Simulation summary

compound  case  theory  remark  result
gaseous HO2  name: hydroperoxyl radical  PBE0-D3(BJ)//ωB97X-D3(BJ)  not checked against measurements  IP_vert 11.48 eV; EA (vertical) 0.28 eV; vertical detachment energy of the anion 1.19 eV
gaseous Rh(NH3)  name: amminerhodium  r²SCAN-D4//ωB97X-D3(BJ)  not checked against measurements  IP_vert 6.04 eV; AIE 6.07 eV
gaseous MoH2F4  name: tetrafluorodihydridomolybdenum  ωB97M-V//ωB97X-D3(BJ)  not checked against measurements  IP_vert 12.05 eV; adiabatic IP (cation undergoes rearrangement) 8.16 eV; EA (vertical) 2.82 eV; electron affinity E(optimized neutral) − E(optimized anion) 3.43 eV; vertical detachment energy of the anion 3.94 eV
gaseous SiMe2(NH2)  name: amidodimethylsilicon  CCSD(T)//ωB97X-D3(BJ)  not checked against measurements  IP_vert 6.80 eV; AIE 5.70 eV; EA (vertical) 0.24 eV; electron affinity E(optimized neutral) − E(optimized anion) 0.83 eV; vertical detachment energy of the anion 1.54 eV
gaseous TeF6  name: tellurium hexafluoride  B2GP-PLYP-D3(BJ)//ωB97X-D3(BJ)  not checked against measurements  IP_vert 15.52 eV; AIE 14.59 eV; EA (vertical) 1.57 eV; vertical detachment energy of the anion 4.11 eV
gaseous SnCl4(OH2)  name: aquatetrachlorotin  r²SCAN-D4//ωB97X-D3(BJ)  not checked against measurements  IP_vert 10.57 eV; AIE 10.06 eV; EA (vertical) 1.17 eV; adiabatic electron affinity (anion is a weakly bound complex of fragments) 2.63 eV; VDE of the anion (dissociated into weakly bound fragments) 4.04 eV
gaseous CH3F  name: fluoromethane  PBE0-D3(BJ)//ωB97X-D3(BJ)  -  IP_vert 12.97 eV; AIE 12.16 eV
gaseous CHF2I  name: difluoroiodomethane  B2GP-PLYP-D3(BJ)//ωB97X-D3(BJ)  -  IP_vert 10.12 eV; AIE 9.84 eV
gaseous Mo(OMe)  name: methoxomolybdenum  ωB97M-V//ωB97X-D3(BJ)  not checked against measurements  IP_vert 7.23 eV; AIE 7.11 eV; EA (vertical) 0.68 eV; electron affinity E(optimized neutral) − E(optimized anion) 0.74 eV; vertical detachment energy of the anion 0.75 eV
gaseous IrBr2  name: iridium dibromide  r²SCAN-D4//ωB97X-D3(BJ)  not checked against measurements  IP_vert 9.38 eV; EA (vertical) 2.88 eV; electron affinity E(optimized neutral) − E(optimized anion) 2.96 eV; vertical detachment energy of the anion 3.07 eV
gaseous CuCl(PMe3)  name: chloro(trimethylphosphine)copper  PBE0-D3(BJ)//ωB97X-D3(BJ)  not checked against measurements; the double hybrid and the other functionals disagree  IP_vert 8.61 eV; AIE 8.31 eV
gaseous NHEt  name: ethylaminyl radical  ωB97M-V//ωB97X-D3(BJ)  not checked against measurements; spin-contaminated  IP_vert 10.14 eV